Computed values

We ran HSE06 hybrid DFT on tantalum at the aluminum position (TaAl) in AlN (charge +1, spin 1/2, about Cs symmetry, nucleus: N with 3 Al at 1.91 Å and 1 Ta at 2.08 Å, 2.08 Å from the atom with the most spin) and found that its a_iso(¹⁴N) is -3.27 MHz, its ¹⁴N anisotropic hyperfine constant b (A∥ = a + 2b) is 2.30 MHz, its ¹⁴N quadrupole coupling constant e²qQ/h is -0.50 MHz, its η_EFG is 0.47, its Voronoi spin population of the atom is 0.059 electrons and its local s-channel spin population (PAW-sphere projection) is -0.001 electrons.